monoclinic GaInS2Se (Cm), (010) facet, 3.8 Å film | PBEsol | ionization potential 5.95 eV
rhombohedral Nb3W4 (R3), neutral vacant W site (site 2 of 2), 35-atom cell, Nb-rich | optB88-vdW (remark: doubtful: it includes the strain energy of another functional's geometry) | formation energy 3.74 eV
cubic GaNiPtRh (F-43m) | PET-OMat-S (machine-learned potential) (remark: without LO-TO splitting) | highest zone-center phonon frequency 205 cm⁻¹
tetragonal Se4Ti5 (I4/m), (001) facet, 6.9 Å film | PET-OMat-S (machine-learned potential) | surface energy 1.18 J/m²
cubic Ga2NTa3 (P4132), (001) facet, 5.2 Å film | PBEsol | surface energy 2.48 J/m²
tetragonal Al4ScY3 (P4/mmm) | PBEsol | volume 21.7 Å³ per atom
hexagonal Mg3Rh2Sc3 (P-62m) | HSE06 | density of states within about 0.4 eV of the Fermi level 0.511 states/eV per atom
monoclinic AlGa2Sb3 (Cm), neutral vacant Sb site (next to 2 Al and 2 Ga), 36-atom cell, from the pure elements | PBEsol (remark: doubtful) | formation energy 2.78 eV
monoclinic Ga2S3 (Cc), Sb substituting for Ga (site 1 of 2), 1 in 24 | HSE06 | substitution energy 2.42 eV
MoSi2-type AlAu2, (101) facet, 15.6 Å film | HISS | density of states within about 0.2 eV of the Fermi level 0.188 states/eV per atom
MgScRhPd, (110) film, about 11 Å thick | PBEsol | work function 4.08 eV
tetragonal BaN2Ti (P4/nmm), neutral vacant Ti site, 32-atom cell | r2SCAN | largest shift of a host atom 0.589 Å
hexagonal triiron aluminide (P63/mmc) | HSE06 | net magnetic moment 2.11 μB per atom [expt.: Fe3Al (Fm-3m): saturation moment per atom = 1.3 μB]
cubic Cu2LiSi (Fm-3m), (110) facet, 6.0 Å film | HSE06 | density of states within about 0.2 eV of the Fermi level 0.329 states/eV per atom
tetragonal Ir4Mn (I4/m) | PBEsol (remark: not the ground state) | volume 13.5 Å³ per atom
BaIrGa6 (P4/mmm), neutral Ga-on-Ir antisite, 32-atom cell | r2SCAN | density of states within about 0.4 eV of the Fermi level 0.324 states/eV per atom
tetragonal dizirconium silicide (I4/mcm), Li replacing Zr, 1 in 16 | r2SCAN+rVV10 | density of states within about 0.4 eV of the Fermi level 0.622 states/eV per atom
monoclinic Ag2Al7Y3 (C2/m), Pb replacing Al (6-fold site), 1 in 21 | r2SCAN+rVV10 | density of states within about 0.4 eV of the Fermi level 0.318 states/eV per atom
rhombohedral BiSn3Te4 (R-3m), neutral interstitial O atom, 32-atom cell, from the pure elements | SevenNet-0 (machine-learned potential) | formation energy -0.97 eV
orthorhombic ordered Mg0.5Zn0.5O (Pmmn), (100) facet, 6.0 Å film | PBEsol | ionization potential 4.91 eV
wolframite-type scandium orthotantalate (P2/c), Pt replacing Sc, 25% Pt | mTASK (remark: doubtful) | calculated widest gap near the Fermi level 1.310 eV
BeZnS2 (I-42d), Cu substituting for Zn, 1 in 8 | r2SCAN | lattice constant a 5.138 Å | lattice constant c 10.13 Å | mean distance from the doped site to its 4 nearest neighbours 2.295 Å | change in volume per atom -0.599 %
CaMgNi2In4 (Amm2), (010) surface, 10.5 Å film | PBEsol (remark: doubtful) | density of states within about 0.2 eV of the Fermi level 0.534 states/eV per atom
rhombohedral ordered Cd0.5Zn0.5S0.75Te0.25 (R3m) | r2SCAN (remark: doubtful: the gap is so narrow that the bands may be crossed or inverted) | calculated smallest direct gap 0.077 eV